Computed values

## HfZr2TiSi4 (Pm), under biaxial strain of +1.6% in the (100) plane
PBE results
density of electronic states g(E) within roughly 0.2 eV on either side of the Fermi level: 0.267 states/eV per atom

## anti-NiAs-type NbN, initial structure: NiAs type
WC results
density of electronic states g(E) within roughly 0.2 eV on either side of the Fermi level: 0.311 states/eV per atom
Fermi velocity averaged over the Fermi surface: 4.045 10⁵ m/s